Simulation summary

Calculations on an O atom (bonded to 1 In, 1 Ga and 2 Zn; 3.72 Å from the defect) at interstitial H (charge +1; as a hydroxyl; nearest metals Zn at 2.4 Å, In at 2.5 Å, Zn at 2.5 Å, In at 2.6 Å and Zn at 2.7 Å) in amorphous In-Ga-Zn oxide (In:Ga:Zn = 1:1:4) with LAK on r2SCAN geometries (remark: such values missed their lab check; a learned potential made the glass; includes a lasting rearrangement of the glass) yield a ¹⁷O C_Q of 3.42 MHz.
With HSE, we obtain for vanadium (V, which isn't a vacancy) on Al's site in Al4Sb3As (P-43m) (an ordered alloy) (remark: this method missed its lab check on levels) a ZPL energy for hole capture by the -1 charge state of 0.88 eV, a relaxation energy E_rel (hole capture, initial charge -1) of 0.16 eV, an avg. phonon energy (h⁺ capture at q = -1) of 25 meV, a HR factor S, lower limit (h⁺ capture, charge state -1) of 6.3, a classical nonradiative hole-trapping barrier (defect charge -1 before capture) of 0.83 eV and a luminescence band maximum for radiative capture of a hole by the defect with charge -1 of 0.72 eV.
With r²SCAN, we obtain for N on O's site with added F near the interface of amorphous Al2O3 on amorphous InGaZnO4 (0.2 Å into the amorphous InGaZnO4 from interface 1) (remark: one site in one model; a metastable level in HSE06; the glass itself may hold the carrier; includes a wider rearrangement of the stack; its depth differs with its charge; the same calculation in HSE06 missed its lab check) a (+2/+1) charge transition level above the a-InGaZnO4 VBM of 1.35 eV.
Calculations on a vacancy on the Si site near the interface of HfO2/SiO2 on Si0.5Ge0.5(001) pseudomorphic to Si (site 7.4 Å inside Si0.5Ge0.5 from interface 1, where the upper (001) face of Si0.5Ge0.5 meets SiO2, with 4 Si nearest neighbours) with HSE (remark: one site in one model; the defect moves or rebonds away from this site; its rebonding leaves an atom further out short of a bond; not converged with the cell's size; this method missed its lab check) yield a (+1/-2) charge transition level above the VBM of Si0.5Ge0.5 of 0.19 eV, a thermodynamic transition level (+1/-2), energy below the conduction band edge of Si0.5Ge0.5 of 0.54 eV, a (+1/-2) charge transition level above the a-SiO2 VBM of 4.71 eV, a (+1/-2) charge transition level below the CBM of amorphous SiO2 of 2.77 eV, a (+1/-2) charge transition level above the a-HfO2 VBM of 3.92 eV and a (+1/-2) charge transition level below the CBM of amorphous HfO2 of 1.63 eV.
Calculations on the reaction Mo(acac)3* + O* → Mo(acac)2* + CH3C(O)2CHC(CH3)O* on Mo(110) precovered with 6.8 O per nm² (1.75 nm² cell, acac: acetylacetonate) with RPBE//rev-vdW-DF2 (remark: a lower path, on which other bonds change too, may exist) yield an activation energy Ea (reference: reactants adsorbed separately) of 1.51 eV.
With rev-vdW-DF2//r2SCAN+rVV10, we obtain for the etch step (*Si)2(*SiH)SiBr + Br2(g) → (*Si)2SiBr2 + *SiHBr (Br2 breaking the Si-Si dimer bond) on Si(100)-2×1 with the dangling bond of every dimer atom saturated by one H (A_cell = 1.18 nm²) (remark: not checked against measurements; the molecule's second half may instead land elsewhere or escape) a reaction energy ΔEr (product relative to isolated reactants) of -2.23 eV.
With B3LYP-D4/C-PCM, we obtain for the second intermediate in the aqueous cleavage of the Si-Si bond of SiF3-SiH2F (a cluster model of silicon) by HF2⁻ (3 further explicit waters, etchant at 1 mol/L, associative path; at this point: adduct) a silicon–silicon separation along the bond to the leaving group of 2.336 Å.
Calculations on the (Sn_Si + S_O) complex in alpha-quartz silica (P3_221) (total magnetic moment 1 μB for q = +1 and 0 μB for q = 0) with HISS yield a mass-weighted lattice relaxation ΔQ between the +1 and 0 charge states of 4.56 amu^½ Å and a largest shift in atomic position between the relaxed +1 and 0 charge states of 0.32 Å.
With BEEF-vdW on rev-vdW-DF2 geometries, we obtain for an ordered monolayer of the phosphonic acid C7H9O3P (R-PO(OH)2 → RPO3H* + ½ H2, R = benzyl) on clean Ag(111) (molecular coverage 3.97 nm⁻², 2 per periodic cell) (remark: not checked against measurements) a monolayer formation energy per molecule from the uncoated substrate and the vapor (negative values favorable) of -0.99 eV and a bare-surface work function Φ0 of 4.67 eV.
With r2SCAN+rVV10, we obtain for rs-ZnO with 8.33% Ga and 4.17% charge-compensating vacancies on the cation sites (fully relaxed Zn42Ga4O48 supercell, one special quasi-random structure) an effective coordination number of Zn of 5.9, a mean bond length at Zn sites of 2.121 Å, an effective coordination number of Ga of 5.9, a mean bond length at Ga sites of 2.002 Å, an effective coordination number of O of 5.6 and a mean bond length at O sites of 2.107 Å.
Calculations on the reaction H2O(g) → O(surface) + H2(g) on O adsorbed at 3.1 per nm² on Ge(100)-(2×1) with one H terminating each dimer atom (1.28 nm² slab cell) with RPA@PBEsol//r2SCAN+rVV10 (remark: r2SCAN+rVV10 missed its lab check on metals; a rebuilt layer, which a real surface needn't reach) yield a mean energy of reaction for building up this coverage from zero of -0.17 eV.
Calculations on one iodine atom captured by a single vacancy in platinum (Pt) (Fm-3m) (vacancies in thermal equilibrium, I2 partial pressure of 1 bar, neglecting compound formation) with RPBE on rescaled r2SCAN geometries (remark: not checked against measurements; run without spin, though r2SCAN would give the crystal moments) yield a common logarithm of the equilibrium I-to-host atom ratio in solid solution at 100 °C of -38.3, a common logarithm of the equilibrium I-to-host atom ratio in solid solution at 400 °C of -23.0 and a common logarithm of the equilibrium I-to-host atom ratio in solid solution at 800 °C of -15.8.
With rev-vdW-DF2, we obtain for the Ir(CH3C(O)CHC(CH2)O)(C2H4)2/Ir(100) adsorption system (remark: a bond is so stretched that an adsorbate may be little more than its pieces) an intra-adsorbate C–H bond length of 1.21 Å and a r_max(C–O), adsorbate-internal bonds of 1.26 Å.
With B2GP-PLYP-D3(BJ)//ωB97X-D3(BJ), we obtain for the gas-phase dissociative ionization e⁻ + MoOCl(NMe2) → MoOCl + NMe2⁺ (rearranged) + 2 e⁻ (remark: not checked against measurements; a ground state's spin is unsure) an Eth (thermochemical, 0 K) of 9.21 eV.
Calculations on an O atom (bonded to 1 In and 2 Ga; 3.66 Å from the defect) at an O vacancy (charge +2; the missing O was bonded to 3 Ga; nearest metals Ga at 1.8 Å, Ga at 2.0 Å, Ga at 2.3 Å, Ga at 2.5 Å and Ga at 3.2 Å) in amorphous In-Ga oxide (In:Ga = 1:5) with HSE06 on r2SCAN geometries (remark: such values missed their lab check; a learned potential made the glass; includes a lasting rearrangement of the glass) yield a ¹⁷O C_Q of 5.62 MHz.
Calculations on gas-phase PH3 oxidative addition at the iridium center of [Ir(acac)(CO)2] affording [IrH(acac)(PH2)(CO)2] (acac: acetylacetonate) with ωB97M-V//ωB97X-D3(BJ) (remark: this method missed its lab check on transition metals' reaction enthalpies) yield an enthalpy change of the reaction at 298 K of -21.7 kJ mol⁻¹, a reaction Gibbs energy ΔrG at 100 °C and 1 bar of 32.0 kJ mol⁻¹, a reaction Gibbs energy ΔrG at 200 °C and 1 bar of 46.8 kJ mol⁻¹, a reaction Gibbs energy ΔrG at 300 °C and 1 bar of 61.4 kJ mol⁻¹ and a reaction Gibbs energy ΔrG at 400 °C and 1 bar of 75.9 kJ mol⁻¹.
Calculations on the (H_i + Al_Zr) complex in monoclinic zirconia (P2_1/c) (charge -1, spin 1/2, about C1 symmetry, nucleus: Zr with 7 O at 2.05 to 2.30 Å, 5.79 Å from the atom with the most spin) with HSE (remark: this charge is never the stable one) yield a net unpaired spin inside the atomic Voronoi polyhedron of 0.007 electrons, a site-projected net spin of s character (PAW sphere) of 0.002 electrons and a d contribution to the site's PAW-sphere spin magnetisation of 0.006 electrons.
Calculations on a missing oxygen atom with 2 added hydrogen atoms near the interface of SiO2 with the polar faces of GaN (amorphous SiO2 on GaN(000-1) (N face), interface no. 2, 1.4 Å from the interface into the SiO2) with HSE (remark: one site in one model; includes a wider rearrangement of the stack; the passivant doesn't stay bonded at the defect; a nearby site is lower; a lower state of another sort isn't counted; not checked against measurements) yield a binding energy of 2 H atoms with respect to free atoms, positive for bound, Fermi level at the GaN valence-band edge of 6.72 eV.
Calculations on a freestanding 2.98 nm thick membrane with (001) surface orientation, made of orthorhombic titanium disilicide (Fddd) (a shortest and c longest, 14 atomic planes, 5.1 ordered H adatoms per nm² on the top side, I ∥ [100] at 300 K) with r²SCAN (remark: not checked against measurements) yield a ballistic conductance per unit width at E − EF = -0.2 eV of 23.8 G₀/nm, a ballistic conductance per unit width at E − EF = -0.1 eV of 22.5 G₀/nm, a ballistic conductance per unit width at E − EF = +0.1 eV of 19.5 G₀/nm and a ballistic conductance per unit width at E − EF = +0.2 eV of 19.4 G₀/nm.
Calculations on an isolated Zn adatom at the A step of stepped Os(0001) (square microfacet) with RPBE yield an E_step − E_terrace (adatom at the lower step edge) of -0.868 eV.
With PBEsol on HSE06 geometries, we obtain for the point defect Ag_i in beta-silicon nitride (charge 0, spin 1/2, about C3h symmetry, nucleus: Ag with 9 N at 2.53 to 2.86 Å and 3 Si at 2.71 Å, part of the defect and with the most spin) (remark: transition-metal guests' couplings missed their lab check; the orbital term is left out, and may be large) a (A∥ − A_iso)/2 for ¹⁰⁷Ag of -0.74 MHz.
Calculations on a short-circuited Ru(0001)/HfO2(111)/Ru(0001) capacitor with a polar Pca2_1 film (6 cation planes thick, hcp Ru strained to fit the film, abrupt single-domain model, polarization counted from cubic fluorite, with 1 O added for each outermost cation at its top interface, at the top electrode) with LDA on r2SCAN+rVV10 geometries (remark: the same calculation in r2SCAN+rVV10 missed its lab check; includes any change in the interface's bonding) yield a ΔΦB for electrons (P away from electrode − P toward electrode) of -0.06 eV.
With binary-encounter-Bethe (BEB) theory on G0W0 levels//ωB97X-D3(BJ), we obtain for gaseous Rh(MeCp) (name: (methylcyclopentadienyl)rhodium) (remark: not checked against measurements) an electron-impact total ionization cross section (TICS) at 8 eV of 0.510 Å², an electron-impact total ionization cross section (TICS) at 10 eV of 1.96 Å², an electron-impact total ionization cross section (TICS) at 12 eV of 3.65 Å², an electron-impact total ionization cross section (TICS) at 15 eV of 6.62 Å², an electron-impact total ionization cross section (TICS) at 20 eV of 11.6 Å² and an electron-impact total ionization cross section (TICS) at 30 eV of 18.2 Å².
Calculations on the homogeneous gas-phase protolytic reaction between B(CH3)(OCH3)2 and CH3OH producing B(OCH3)3 and CH4 with ωB97M-V//ωB97X-D3(BJ) (remark: this method missed its lab check on activation energies) yield an enthalpy of the singlet transition state relative to the separated reactants at 298 K of 136.2 kJ mol⁻¹.
With r2SCAN with HSE06 band edges, we obtain for the point defect Pd_Y in yttrium aluminum garnet (YAG) (remark: such peaks were too low in GaN) a vertical emission energy for radiative electron capture by the 0 state of 2.43 eV.
Calculations on the (H_i + V_Zn) complex in wurtzite zinc oxide (total magnetic moment 1 μB for q = 0 and 0 μB for q = -1) with DD-r2SCAN (remark: the carrier changes its orbital on the way; from an extrapolated curve; such barriers missed their lab check, and real ones can be far lower) yield a classical barrier for hole capture at charge state -1 (configuration-coordinate diagram) of 0.06 eV.
With a mean-field microkinetic model on rev-vdW-DF2 (worse than guessing on published processes), we obtain for thermal ALD of ScSi on Sc/Si-terminated ScSi(010) (axes c < a < b) from Sc(N(CH3)2)3, then SiH4 (doses: 10 Pa for 2 s then 100 Pa for 10 s, with 5 s purges) (remark: this model missed its lab check; the model has no silicide that is richer in Si; growth from the precursor alone may be false; the model has no sink for the precursor's carbon, so any that stays limits growth; saturation is unsure, as dense layers rebuild the surface; no growth of ScSi, with solid SiC favoured; that may be false, as this functional puts deposition too far uphill; not yet steady) a net areal density of Sc atoms added per cycle at 400 °C of 0.0085 atoms/nm².
With RPBE ΔSCF on r2SCAN+rVV10 geometries, we obtain for a Hf atom (in Cl2Hf; bonded to 2 Cl, and to 5 Ti of the surface) of reacted HfCl4 (split into Cl2Hf (on Ti) and 2 × Cl (on Ti)) on bare Ti(0001) (coverage 0.84 per nm²) (remark: not checked against measurements; other products may be lower; less sure for a transition metal in a compound) a Hf 4f7/2 BE shift from Hf with 4 bonded Cl neighbors in HfCl4 vapor (WF of the adsorbate-free surface added) of -4.92 eV.
Calculations on the gas-phase dissociative electron attachment e⁻ + Te(NEt2)(OH) → Te(NEt2)⁻ + OH with CCSD(T)//ωB97X-D3(BJ) (remark: not checked against measurements) yield an Eth (thermochemical, 0 K) of 1.07 eV.
With HSE, we obtain for the point defect V_O in rhombohedral lanthanum aluminate (total magnetic moment 0 μB for q = +2 and 1 μB for q = +1) an E(2+/+) - E_VBM of 3.53 eV and an E_CBM - E(2+/+) of 1.93 eV.
With HSE06 on r2SCAN+rVV10 geometries, we obtain for zinc blende AlN with Ca on 16.7% of the cation sites and Sn on 16.7% of the cation sites (stress-free, one quasi-random Al32Ca8Sn8N48 cell) (remark: not checked against measurements) a valence band offset relative to the wurtzite phase (anion-aligned) of -0.19 eV and a conduction band minimum relative to that of the wurtzite phase, anion-aligned of 0.00 eV.
With rev-vdW-DF2, we obtain for NO(ads) on RuAl(110), mixed Al–Ru termination (slab cell with a surface area of 1.01 nm²) (remark: not checked against measurements; lies above a mixture of thinner and denser layers in rev-vdW-DF2) an integral adsorption energy per adsorbate at 14.8 nm⁻² (negative if bound) of -1.81 eV.